Computed values

CuPt4Co3 (space group P4/mmm) by r²SCAN → size of the spin moment per cobalt atom with spin-orbit interaction included 2.20 μB, net spin moment μ_S from a spin-orbit calculation 7.53 μB per formula unit
IrPuLi (space group P4/nmm) by r²SCAN → size of the spin moment per plutonium atom with spin-orbit interaction included 4.25 μB, size of the spin moment per iridium atom with spin-orbit interaction included 0.20 μB
PdMnTe6 (space group R-3) by r²SCAN+rVV10 → size of the spin moment per manganese atom with spin-orbit interaction included 3.19 μB, net spin moment μ_S from a spin-orbit calculation 2.61 μB per formula unit
MnTa2B2 (space group Immm) by r²SCAN → size of the spin moment per manganese atom with spin-orbit interaction included 1.99 μB